Formula	Space group	Case	Method	Result
A15 V<sub>3</sub>Sn	Pm-3n	-1.2% uniaxial strain parallel to [111]	HSE06 hybrid DFT	density of states N(E) averaged over approximately E<sub>F</sub> ± 0.2 eV 0.810 states/eV per atom; E(ε) − E(0) 0.033 meV per atom; uniaxial stress (tension positive) -0.227 GPa
Rb2NbVS4	P-6m2	-	r2SCAN meta-GGA	bulk elastic modulus 73 GPa
CdSiN2	I-42d	+1.2% biaxial strain in the (001) plane	HLE17	electron effective mass m* 0.31 mₑ
Ru3As	Pm-3n	-	PBEsol+SOC	density of states N(E) averaged over approximately E<sub>F</sub> ± 0.2 eV 1.656 states/eV per atom